DFT results

Calculations on a neutral Mg vacancy (14-fold site) in Mg4Ag3Ge (space group R-3m) (32-atom cell, from the pure elements) with r2SCAN yield an energy of formation of 1.17 eV.
With vdW-DF-C09, we obtain for La4HfAs5 (space group I4) a density of electronic states g(E) within roughly 0.4 eV on either side of the Fermi level of 0.261 states/eV per atom.
With HSE06, we obtain for a neutral vacant Ca site (Va_Ca) in CaY2Pd (space group P4/mmm, No. 123) (32-atom cell, from the pure elements) (remark: doubtful: it includes the strain energy of another functional's geometry) an energy of formation of 1.11 eV.
With HSE06, we obtain for a (100)-oriented AgAlS2 surface (space group Pna21, No. 33) (9.9 Å film) an E_vac − E_CBM of 3.72 eV.
Calculations on YIr3Al2 (space group P6/mmm, No. 191) with PBEsol yield an atomic volume of 16.7 Å³ per atom.
With HSE06, we obtain for Sn substituting for Al (site 3 of 4) in Ti3Al7 (space group P-1) (1 in 21) an energy of substitution of 0.81 eV.
With SCAN, we obtain for Y3RhZn2 (space group P4/mmm) a density of electronic states g(E) within roughly 0.4 eV on either side of the Fermi level of 0.629 states/eV per atom.
With HSE06, we obtain for PtAuAl4 (space group P4/mmm) a density of electronic states g(E) within roughly 0.4 eV on either side of the Fermi level of 0.303 states/eV per atom.